First-principles data

compound & case & functional & remark & lg(r$_{net}$ / s⁻¹) per site, competing pathways excluded, T = 150 °C & lg(r$_{net}$ / s⁻¹) per site, competing pathways excluded, T = 250 °C & lg(r$_{net}$ / s⁻¹) per site, competing pathways excluded, T = 350 °C \\
\hline
amorphous SiO$_{2}$ with 4.1×10¹⁴ OH/cm² & reaction [C4H10O3P]* + Ru(chd)(CO)3 → [C4H10O3P]Ru(chd)(CO)2* + CO (Ru(chd)(CO)3 = tricarbonyl(1,3-cyclohexadiene)ruthenium) at a full inhibitor layer of butylphosphonic acid (bound by BuPO3H2 + OH* → PC4H10O3* + H2O; 3.4 per nm²), less one molecule per cell,, 1.45 nm² supercell, gas pressure 10 Pa & transition-state theory on optB88-vdW//r2SCAN+rVV10 & not checked against measurements; no saddle was found; one patch of a glass that a learned potential made; the products lie above the transition state; the slab has a lower form; with estimated vibrations & -4.8 & -3.9 & -3.2 \\